First-principles data

Q: What does HISS give for V_O near the a-Al2O3/β-Ga2O3(-201) interface (3.1 Å into the amorphous Al2O3 from interface 1, at a site bonded to 3 Al) (remark: one site in one model; one charge is only metastable; a lower structure may be missing; the same calculation in HSE06 missed its lab check)?
A: The Fermi-level position of the +2/+1 charge-state crossover above the β-Ga2O3 VBM is 6.03 eV and the Fermi-level position of the +2/0 charge-state crossover above the β-Ga2O3 VBM is 5.60 eV.